Calculated properties

Compound	Space group	System	Functional	Remark	Isotropic part of the zinc-67 hyperfine coupling [MHz]	⁶⁷Zn anisotropic hyperfine constant b (A∥ = a + 2b) [MHz]
alpha-Al2O3	R-3c	Ga on Al's site next to Zn on Al's site, charge 0, spin 1/2, about C1 symmetry, nucleus: Zn with 5 O at 1.91 to 2.16 Å, part of the defect, 2.26 Å from the atom with the most spin	r²SCAN on HSE06 geometries	HSE06, which gave the structure, may spread the hole too far; the isotropic part lacks core polarization	-33.0	11.6
zincite (zinc monoxide)	-	vacancy-silver pair (VO–AgZn), charge +2, spin 1/2, about Cs symmetry, nucleus: Zn with 4 O at 1.96 to 2.01 Å, 3.28 Å from the atom with the most spin, mean of 2 alike	r²SCAN on HSE06 geometries	the isotropic part lacks core polarization	-5.85	-0.77
rutile tin(IV) oxide	No. 136	zinc-gallium pair (ZnSn–GaSn), charge -2, spin 1/2, about Cs symmetry, nucleus: Zn with 6 O at 2.04 to 2.29 Å, part of the defect, 2.29 Å from the atom with the most spin	HSE	the isotropic part lacks core polarization	-5.21	-0.22
monoclinic gallium sesquioxide	-	zinc-calcium pair (ZnGa–CaGa), charge -1, spin 1/2, on the Ga site with 4 O at a mean 1.84 Å and the Ga site with 6 O at a mean 2.00 Å, about C1 symmetry, nucleus: Zn with 4 O at 1.88 to 1.97 Å, part of the defect, 1.97 Å from the atom with the most spin	PBEsol on HSE06 geometries	the isotropic part lacks core polarization	-13.9	-3.11
wurtzite AlN	P63mc	Ge on Al's site next to Zn on Al's site, charge +1, spin 1/2, about C1 symmetry, nucleus: Zn with 4 N at 1.95 to 2.22 Å, part of the defect, 2.22 Å from the atom with the most spin	PBEsol on HSE06 geometries	the isotropic part lacks core polarization	-15.6	7.89
monoclinic indium gallium zinc oxide	No. 10	vacancy-nitrogen pair (VIn–NO), Ga and Zn ordered in rows, charge -1, spin 1/2, on the In site with 6 O at a mean 2.19 Å and the O site with 1 Ga and 3 In at a mean 2.15 Å, about C1 symmetry, nucleus: Zn with 4 O at 1.93 to 2.10 Å, 2.92 Å from the atom with the most spin	r²SCAN on HSE06 geometries	this charge is never the stable one; the isotropic part lacks core polarization	-2.03	0.35
rutile GeO2	P42/mnm	Zn on Ge's site, charge 0, spin 1, about Cs symmetry, nucleus: Zn with 6 O at 1.94 to 2.09 Å, part of the defect, 2.09 Å from the atom with the most spin	r²SCAN on HSE06 geometries	the isotropic part lacks core polarization	-24.8	8.30
wurtzite gallium mononitride	No. 186	zinc-cadmium pair (ZnGa–CdGa), charge 0, spin 1, about C1 symmetry, nucleus: Zn with 4 N at 2.00 to 2.02 Å, part of the defect, 2.02 Å from the atom with the most spin	PBEsol on HSE06 geometries	the isotropic part lacks core polarization	-11.1	-2.42